Simulation summary

Sn4Mn6LaGe2 [P6/mmm, No. 191] by PBEsol+DMFT => calculated electronic band gap 0.00 eV